Formula & Symmetry & System & Method & Surface energy σ [J m-2] \\
\hline
Co2Rh(11-22) slab & P63/mmc & - & DFT (r2SCAN) & 2.40 \\
V2Fe2C3(001) slab & C2/m & - & DFT (r2SCAN) & 1.56 \\
SnGeS3 & Pnma & (103) surface & r²SCAN+rVV10 & 0.22 \\
PtHg & P4/mmm & (201) surface & DFT (r2SCAN) & 0.86 \\